Simulation summary

crystal	space group	case	theory	remark	result
BaInAlTe4	P4/nbm	-	HSE06 hybrid DFT	-	ΔHf -1.0 eV atom⁻¹
LaPd₃Sn	No. 74	-	PET-MAD-S 1.6 (machine-learned potential)	-	bulk modulus B0 85 GPa
Sr2Mg5In3	P-4m2	-	MVS	doubtful	electronic density of states near the Fermi level (within about 0.4 eV) 0.453 states/eV per atom
Sc₂ZnN	No. 63	-	MACE-MPA-0 (machine-learned potential)	without LO-TO splitting	highest-frequency Γ mode without LO–TO splitting 385 cm^-1
rock-salt indium(II) selenide	No. 225	W replacing In (W_In), substitution level 1/16	r2SCAN+SOC	doubtful	substitution energy 1.9 eV
ordered InP₀.₄As₀.₂Sb₀.₄	No. 8	-	r2SCAN meta-GGA	-	cell length a 7.586 Å; lattice constant b 21.99 Å; lattice constant c 4.377 Å
HfV2P	Cmcm	(100) surface, 6.7 Å film	r2SCAN meta-GGA	-	surface energy σ 2.8 J/m^2
WRh₃	No. 194	Nb replacing Rh (Nb_Rh), substitution level 1/18	MS-B86bl	doubtful: it includes the strain energy of another functional's geometry	substitution energy 0.5 eV
Sc2ZrCoCu2Al3	Amm2	(010) surface, 17.0 Å film	r2SCAN meta-GGA	-	surface energy σ 1.6 J/m^2
BaYCuS₃	No. 63	Ag replacing Cu (Ag_Cu), substitution level 1/6	HSE12s	-	calculated maximum bandgap in the neighbourhood of the Fermi energy 2.283 eV; calculated HOMO-LUMO gap 2.283 eV
ZrTaCo4	F-43m	-	PET-OMat-S (machine-learned potential)	-	average volume per atom 13 Å³/atom
MnIr2Al4	R-3m	(0001) surface, 6.7 Å film	optB88-vdW	-	calculated bandgap 0.0 eV
TaMn2Ge	P4/mmm	-	SevenNet-0 (machine-learned potential)	doubtful: it relaxed to a cell whose proportions differ from the given one's by over 8%	arithmetic mean of the Voigt and Reuss shear moduli 46.54 GPa; Young's modulus E in the Hill approximation 129.4 GPa; stiffness matrix element C11 226.6 GPa; stiffness matrix element C12 186.7 GPa; stiffness matrix element C13 181.7 GPa; stiffness matrix element C33 219.1 GPa
SrLaAuIn	F-43m	Ba substituting for La, 1 in 8	DFT (PBEsol)	-	electronic density of states near the Fermi level (within about 0.4 eV) 0.671 states/eV per atom
ordered Sc₀.₅In₀.₅N	No. 26	-	DFT (PBEsol)	without LO-TO splitting	highest-frequency Γ mode without LO–TO splitting 599 cm^-1
Nb₂Co₂In	No. 127	(100) facet, film 14.0 angstroms in thickness	DFT-LDA	-	electronic density of states near the Fermi level (within about 0.2 eV) 0.863 states/eV per atom
AuAgF₆	No. 148	Cd replacing Au (Cd_Au), substitution level 1/4	DFT (PBEsol)	-	cell length a 5.588 Å; lattice constant c 14.45 Å; average distance from the dopant site to its 6 nearest neighbors 2.180 Å; volume change per atom -2.925 %
magnesium dicarbide (MgC₂)	-	(110)-oriented film, ~14 Å thick	HSEsol	-	ionization potential 7.3 eV
YGaI	P-3m1	sheet, 1 layer	optB88-vdW	-	CBM depth below vacuum 4.1 eV
AcCN2F	P21/m	(010) surface, 8.2 Å film	mBEEF	-	CBM depth below vacuum 1.3 eV
Pd₆InSb	No. 123	neutral Pd vacancy (V_Pd) (site 2 of 2), 32-atom cell, chemical potentials of the pure elements	MACE-MPA-0 (machine-learned potential)	-	energy of formation 1.0 eV
MgCd₃Zn₂O₆	No. 6	Cu replacing Zn (Cu_Zn) (site 1 of 2), substitution level 1/4	OFR2	doubtful: it includes the strain energy of another functional's geometry	substitution energy 2.4 eV
Co₅Pt₂	No. 12	-	DFT (PBEsol)	-	average volume per atom 12 Å³/atom
RbAgO2	Cmcm	-	r2SCAN meta-GGA	-	bulk modulus B0 32 GPa
ZrGaSe	No. 129	(100) facet, film 9.1 angstroms in thickness	rev-vdW-DF2	doubtful: it includes the strain energy of another functional's geometry	surface energy σ 1.6 J/m^2
WTaAs3	C2/m	-	DFT (PBEsol)	without LO-TO splitting	highest-frequency Γ mode without LO–TO splitting 274 cm^-1
NbCr	Pm-3m	neutral Nb vacancy, 32-atom cell	r2SCAN+rVV10	-	electronic density of states near the Fermi level (within about 0.4 eV) 1.087 states/eV per atom
Mg₂AgInS₄	No. 8	-	r2SCAN meta-GGA	-	average electron effective mass 0.23 m₀
SrZnSn₂	No. 11	-	r2SCAN meta-GGA	-	cell length a 4.993 Å; lattice constant b 4.511 Å; lattice constant c 10.01 Å; density 5.930 g/cm³; mean distance to the closest neighbouring atom 2.847 Å; angle β between the conventional lattice vectors a and c 104.1 °
Al₂GeO₅	No. 63	(001) facet, film 14.2 angstroms in thickness	r2SCAN meta-GGA	-	ionization potential 8.4 eV
RuAsSe	No. 14	(110) facet, film 8.2 angstroms in thickness	PET-OMat-S (machine-learned potential)	-	surface energy σ 1.1 J/m^2
ordered Cs₁.₅Rb₀.₅S	No. 115	neutral Cs vacancy (V_Cs) (site 3 of 3), 24-atom cell, chemical potentials of the pure elements	r2SCAN+D3(BJ)	-	energy of formation 3.0 eV